Simulation summary

r2SCAN+rVV10 gives the reaction O-[C3H9Si]* + Hf(NMe2)4 → O-Hf(NMe2)3* + [C3H9Si]NMe2 (Hf(NMe2)4 = tetrakis(dimethylamido)hafnium) at a full inhibitor layer of (dimethylamino)trimethylsilane (bound by SiMe3(NMe2) → SiC3H9* + C2H6N*; 0.8 per nm²) on bare amorphous HfO2 surface (1.19 nm² supercell) (remark: not checked against measurements; one patch of a glass that a learned potential made) a transition-state energy referenced to the reactants at infinite separation of -0.72 eV, a surface reaction barrier starting from the adsorbed state of 1.36 eV, an energy change of reaction from isolated reactants to adsorbed products of -2.14 eV and a reaction energy between isolated reactants and isolated products of -1.21 eV.